Within ωB97M-V/C-PCM//B3LYP-D4 with no outer waters and a literature proton hydration energy, the dissociation of aqueous [Zn(C₆H₆O₇)(H₂O)₃] into H⁺ and [Zn(C₆H₅O₇)(H₂O)₃]⁻ (ligand, in any protonation state: citrate) (remark: the same calculation in ωB97M-V/SMD missed its lab check) is found to have a −log K_a at 25 °C of 2.8.

VO(C₂H₅NO₂)(OH)₂(H₂O)₂+ = VO₂(C₂H₄NO₂)(H₂O) + 2 H₂O + H+ (aqueous) (ligand, in any protonation state: glycinate) was studied in ωB97M-V/C-PCM//B3LYP-D4 with no outer waters and a literature proton hydration energy (remark: the same calculation in ωB97M-V/SMD missed its lab check), where its −log K_a at 25 °C equals -6.0.

the aqueous equilibrium [Al(C6H5O7)(H2O)3] ⇌ [Al(C6H5O7)(OH)(H2O)2]⁻ + H⁺ (ligand, in any protonation state: citrate) was studied in r2SCAN-D4/SMD//B3LYP-D4 with 12 explicit outer waters (remark: the same calculation in ωB97M-V/SMD missed its lab check; the method's mean absolute error on like measurements is 2.6 log units), where its −log K_a at 25 °C equals 5.1.

the aqueous equilibrium CH2O2 ⇌ CHO2⁻ + H⁺ (ligand, in any protonation state: formate) was studied in LC-ωPBE-D3(BJ)/SMD//B3LYP-D4 with no outer waters and a literature proton hydration energy (remark: the same calculation in ωB97M-V/SMD missed its lab check; the method's mean absolute error on like measurements is 3.8 log units), where its −log K_a at 25 °C equals 6.8.